DFT results

Within DFT-HSE06, the H_{i}–Sr_{Hf} center in monoclinic hafnium oxide [No. 14] (charge 0, spin 1/2, about C1 symmetry, nucleus: Hf with 7 O at 2.03 to 2.28 Å, 3.91 Å from the atom with the most spin) (remark: this charge is never the stable one; the isotropic part lacks core polarization) is found to have an isotropic component of the ¹⁷⁷Hf hyperfine tensor of 8.33 MHz and a dipolar ¹⁷⁷Hf hyperfine coupling constant T (A∥ = a_iso + 2T) of 3.39 MHz.